r2SCAN+rVV10 gives MgZn2Al2Te6 [#5] a formation enthalpy of -0.62 eV/atom.
r²SCAN gives LaGdAl2O6 [R32] a formation enthalpy of -3.58 eV/atom.
r²SCAN gives Co2AlB2 [#47] a formation enthalpy of -0.20 eV/atom.
r2SCAN+rVV10 predicts that Cu8Ta2WS12 [#121] has a formation enthalpy of -0.60 eV/atom.
r²SCAN predicts that Bi9VO16 [#81] has a formation enthalpy of -1.46 eV/atom.
r²SCAN predicts that Lu8Zr7N6 [R3m] has a formation enthalpy of -1.16 eV/atom.
HSEsol gives PbAs2O6 [#162] a formation enthalpy of -1.38 eV/atom.
r²SCAN gives In2AsSe [P4/mmm] a formation enthalpy of -0.41 eV/atom.
HSE gives Gd2Lu2ScH5O5 [I-4m2] a formation enthalpy of -2.30 eV/atom.
r²SCAN gives Cr2GeN [#63] a formation enthalpy of -0.35 eV/atom.
r²SCAN gives Cu7Se4 [#62] a formation enthalpy of -0.14 eV/atom.
r²SCAN gives Sc9Co3Ga4 [#221] a formation enthalpy of -0.41 eV/atom.